DFT results

β-Si3N4(0001) with 6.0 OH and 6.0 NH per nm², carrying the product of O-H* + Mo(NMe2)4 → O-Mo(NMe2)3* + HNMe2, reaction Mo(NMe2)3* + H2 → MoH(NMe2)2* + HNMe2, 1.50 nm² cell by r2SCAN+rVV10 (remark: the precursor's own reaction is doubtful; the slab has a lower form) → d_TS(H–N) of the bond formed in the reaction 1.33 Å, d_TS(Mo–H) of the bond formed in the reaction 1.85 Å, H-H distance at the transition state, for a bond that the reaction breaks 1.05 Å, d_TS(Mo–N) of the bond cleaved in the reaction 2.13 Å, lower limit of the transition-state imaginary frequency 1057 1/cm, ZPE correction to E_TS (reference: separated reactants) 0.13 eV